revPBE+D3(BJ) gives a neutral native aluminum interstitial in GaAl₅N₆ (space group Cm, #8) (24-atom supercell, referenced to the pure elements) (remark: doubtful: it includes the strain energy of another functional's geometry) a formation enthalpy of 6.58 eV. PBEsol predicts that a neutral chlorine vacancy in CaCl₂ (space group Fm3̄m, #225) (supercell size: 24 atoms, chemical potential limit: Cl-rich) has a formation enthalpy of 4.33 eV.